Calculated properties

| compound | system | theory | remark | result |
|---|---|---|---|---|
| monolayer Ga2O3 in the α-In2Se3 structure | polar initial geometry, 4-coordinated metal lower and 6-coordinated metal upper, then relaxed | PBEsol | not checked against measurements | in-plane lattice constant 3.042 Å; vertical centre-to-centre distance between the highest and lowest atoms 4.48 Å; middle anion height relative to the mean metal height, up positive 0.246 Å; 2D sheet polarization normal to the plane (positive toward the top) -22.90 pC/m; electrostatic potential step ΔV (upper minus lower vacuum) -2.587 V |
| parallel-stacked WSi2N4 bilayer on the sliding path from AbBcBbA BcCaCcB to AbBcBbA CaAbAaC stacking | layers pressed together at 2 GPa, registry given from bottom to top, anions as capital letters | rev-vdW-DF2 | not checked against measurements | lattice constant (fixed at the monolayer value) 2.909 Å; change in the electrostatic potential step (top vacuum minus bottom vacuum) -409.4 mV; switchable 2D polarization (half the absolute change in out-of-plane dipole moment per unit area) 1.813 pC/m; maximum interlayer shear stress 766 MPa; monolayer (1L) 2D stiffness C11 558.6 N/m; monolayer (1L) 2D stiffness C12 156.1 N/m |
| a 5-layer stack of MoSe2 in AbA CaC BcB CaC AbA stacking | sites lettered from the bottom, anions in capitals | rev-vdW-DF2 | not checked against measurements | lattice constant (fixed at the monolayer value) 3.294 Å; electrostatic potential offset between vacuum plateaus (top minus bottom) 0.0 mV; 2D sheet polarization normal to the plane (positive toward the top) 0.000 pC/m |
| Al2Se2Te quintuple layer of α-In2Se3 type (Te-Al-Se-Al-Se from the top) | polar initial geometry, 4-coordinated metal lower and 6-coordinated metal upper, then relaxed | LDA | not checked against measurements | in-plane lattice constant 3.834 Å; vertical centre-to-centre distance between the highest and lowest atoms 6.33 Å; middle anion height relative to the mean metal height, up positive 0.403 Å; 2D sheet polarization normal to the plane (positive toward the top) -12.89 pC/m; electrostatic potential step ΔV (upper minus lower vacuum) -1.455 V |
| bilayer of GaSe-type Ga2SSe (S-Ga-Ga-Se from the bottom) on HfS2 sliding from AbC AbbA to AbC BccB stacking | atomic planes listed from the bottom, A/B/C for anions, layers strained to share one in-plane unit cell | LDA | not checked against measurements | in-plane lattice constant 3.593 Å; change in the electrostatic potential step (top vacuum minus bottom vacuum) -5.3 mV; switchable 2D polarization (half the absolute change in out-of-plane dipole moment per unit area) 0.023 pC/m; per-cell sliding energy barrier out of AbC AbbA stacking 25.50 meV per unit cell; sliding energy barrier per unit area out of AbC AbbA stacking 2.281 meV Å⁻²; interlayer sliding barrier for sliding away from AbC BccB stacking 5.51 meV per unit cell |